adsorbate-free Si(001)-(2×1), reaction GeH4(g) → GeH3* + H* (dissociative adsorption; GeH3 goes to the P atom and H to the Si atom) at the two atoms of one dimer (bare Si and bare P), slab model with a 2.36 nm² lateral cell; r2SCAN+rVV10; formed Ge-P bond length in the final state (FS): 2.33 Å; formed H-Si bond length in the final state (FS): 1.49 Å